Simulation summary

porous OSG low-k dielectric (SiCOH) with Si:CH3 = 3:2 (represented by Si27C18O45H54), reaction Si-O + H2S → Si-SH + H-O of one molecule with one Si-O bond, for one representative 1.62 Å Si–O bond, attacked Si coordinated by 3 O and 1 C, leaving O by 2 Si, Si–O–Si angle 141°
functional: r²SCAN+rVV10
remark: the glass is a bond-switching model
zero-point correction to the energy of the molecule beside the bond before it reacts (relative to the free gas and the empty glass): 0.03 eV
zero-point correction to the reaction energy (from the free gas and the empty glass): 0.12 eV

amorphous As2Se3 network, reaction Se-Se + HF → Se-F + H-Se of one molecule with one Se-Se bond, at one 2.35 Å bond picked for a low transition state, for a low product and as typical, with the attacked Se bonded to 1 Se and 1 As, and the leaving Se to 1 Se and 1 As at an angle of 101° to the bond
functional: r²SCAN+rVV10
remark: a learned potential made the glass
zero-point correction to the energy of the molecule beside the bond before it reacts (relative to the free gas and the empty glass): 0.04 eV